DFT results

PBEsol + defect scattering theory gives off-center substitutional Cl at the Al site in Al₂La intermetallic in Fd-3m, #227 (remark: not checked against measurements) a residual resistivity increase per at.% of defects, dilute limit of 38.2 μΩ cm per at.%.
LAK + defect scattering theory predicts that the Al vacancy (V(Al)) in Al₅W intermetallic in P6₃22, #182 (the 6g Al site) (remark: not checked against measurements; only the initial slope, as a whole at.% may add far less; may not be converged with the cell's size) has a direction-averaged residual resistivity per atomic percent in the dilute limit of 11.2 μΩ cm per at.%.
RPBE + defect scattering theory predicts that O at an interstitial site (Oᵢ) in Al₃Ir intermetallic in P6₃/mmc, #194 (remark: not checked against measurements; the lattice has imaginary phonons in one or more functionals) has a direction-averaged residual resistivity per atomic percent in the dilute limit of 17.1 μΩ cm per at.%.
RPBE + defect scattering theory predicts that off-center substitutional C at the Si site in LaSi₂ (lanthanum disilicide) in I4₁/amd, #141 (remark: not checked against measurements; a host atom left its site as it relaxed) has a direction-averaged residual resistivity per atomic percent in the dilute limit of 22.0 μΩ cm per at.%.